DFT (PBEsol) run on VMnFeAl (space group F-43m) finished: unit cell dimension a = 5.686 Å, density = 6.817 g cm⁻³, average nearest-neighbour interatomic distance = 2.462 Å
rigid-ion Morse (force field) run on 2H-CuAlO2, (10-10) biaxial strain, ε = +1% finished: total energy per atom referenced to zero strain = 3.192 meV/atom, average in-plane normal stress (+ tensile, − compressive) = 5.077 GPa
DFT (r2SCAN) run on LiZr3O6 (space group Cm) finished: mean Zr-site bond distance (CN = 6) = 2.140 Å
HSE06+BSE run on NaAg2AlCl6 (space group R3), (10-10) biaxial strain, ε = +2.4% finished: lowest direct exciton binding energy = 0.809 eV, refractive index at λ = 589 nm from the Bethe–Salpeter equation = 1.899
hybrid DFT (HSE06) run on Li3YAs2 (space group P-3m1) finished: me* = 0.31 mₑ
PET-MAD-S 1.6 (machine-learned potential) run on Sr3Mg2Ag2Bi4 (space group P-3m1) finished: formation energy per atom = -0.7 eV/atom
EAM (force field) run on CoAgAl2 (space group Fm-3m) finished: C11 = 25.35 GPa, C12 = 79.58 GPa, C44 = 27.17 GPa
DFT (PBEsol) run on Rb2TaBr6 (space group Fm-3m) finished: lowest ω_opt(Γ) (< 0 if imaginary) = 22.01 cm^-1
PET-OMat-S (machine-learned potential) run on Pb4CdSe3Te2 (space group R-3m) finished: formation energy per atom = -0.5 eV/atom
r2SCAN+rVV10 run on Mn3FeSn2F12 (space group C2) finished: magnetization M = 1.1 μ_B/atom
DFT (r2SCAN) run on Rb2Si3Te5 (space group C2/m) finished: density = 4.213 g cm⁻³, average nearest-neighbour interatomic distance = 2.853 Å, unit cell dimension a = 16.94 Å, unit-cell parameter b = 4.256 Å, c-axis lattice parameter = 11.15 Å, lattice parameter β (conventional cell) = 118.9 degrees
MS-PBEl run on CoAg2AuIn2 (space group P3m1) finished: magnetization M = 0.3 μ_B/atom